DFT results

- BrPSbTl(11$\bar{2}$0) surface (R3m), film thickness 6.0 Å: LDA (remark: doubtful: it includes the strain energy of another functional's geometry) γ$_{surf}$ 0.38 J/m^2
- GeSb$_2$Te$_4$ (GST-124) (R3m), neutral tellurium vacancy (next to 3 Sb), relative to the pure elements, supercell of 28 atoms: LDA defect formation enthalpy ΔH$_f$ 1.58 eV
- ordered Hf$_{0.5}$Zr$_{0.5}$N (P4/mmm), carbon dopant on a nitrogen site (next to 2 Hf and 4 Zr), on 1 of 16 sublattice sites: PBEsol substitution energy E$_{sub}$ 1.64 eV
- Cd3F2Br2Cl2 (Fmmm): HSE06@PBE calculated band gap 3.55 eV
- InSbTe3, sheet: PBE (remark: doubtful) electron affinity χ 4.88 eV
- Br$_2$FeI$_2$Ni, sheet: PBEsol calculated band gap 0.00 eV
- GeS, sheet: LDA frequency of the highest optical mode at Γ in the computed cell 339.1 1/cm
- LaMnSi (P4/nmm), indium dopant on a silicon site, doped with 25% indium: PBE N(E) within ~0.4 eV of E$_F$ 0.998 states/eV per atom, DOS spin polarization near E$_F$ -28.69 %, cell spin magnetic moment 7.629 μB, maximum local spin moment 2.081 μB